1T-CrTe2 (P-3m1) by r2SCAN+rVV10 => formation energy per atom -0.36 eV atom⁻¹
Al4GaN2P3 (I-4m2, no. 119), +0.8% isotropic strain within the (001) plane by PBEsol => strain energy per atom 0.894 meV atom⁻¹, mean biaxial stress (tension positive) 1.166 GPa
Ga2Au2Ba (I4/mmm, no. 139), under uniaxial strain of +0.75% in the [001] direction by LDA => theoretical bandgap energy 0.00 eV
KBO2 (I-42d) by PBEsol => formation energy per atom -2.15 eV atom⁻¹ [measured: KBO2 (phase not stated): formation enthalpy = -995 kJ/mol (single crystal, 298.15 K, extrapolated from K2O-B2O3 mixtures of lower K2O content, solution calorimetry)]
zinc-blende GaN (F-43m) by Stillinger-Weber (force field) => energy relative to wurtzite 0.000 meV atom⁻¹
NbNi (P4/mmm) by PBEsol (remark: without LO-TO splitting) => highest-frequency Γ mode without LO–TO splitting 241 1/cm
SrMgCuSi2 (I-4m2) by LDA => V/N 18.6 Å^3/atom
NbInTlRbTe4 (I222, no. 23), at the lattice parameters of CsTlInNbTe4 by PBEsol (remark: without LO-TO splitting) => highest-frequency Γ mode without LO–TO splitting 267 1/cm